a-SiO₂ (4.1 OH/nm²), FC6H4NH2 adsorbed, in-plane cell area 1.45 nm² by transition-state theory on HSE06-D3(BJ)//r²SCAN+rVV10 (remark: not checked against measurements; one patch of a glass that a learned potential made; the slab has a lower form) -> Arrhenius parameter Ea of molecular desorption at 250 °C 1.12 eV, log10 of the rate coefficient for molecular desorption in s⁻¹ at 150 °C 4.9, log10 of the rate coefficient for molecular desorption in s⁻¹ at 250 °C 7.5, log10 of the rate coefficient for molecular desorption in s⁻¹ at 350 °C 9.2, log10 of the rate coefficient for molecular desorption in s⁻¹ at 450 °C 10.5